DFT results

crystal; space group; method; bulk modulus B [GPa]
tetragonal CoS; P42/mnm, #136; r²SCAN; 51
orthorhombic Bi2FeO5; Pmc21, #26; r2SCAN+U; 67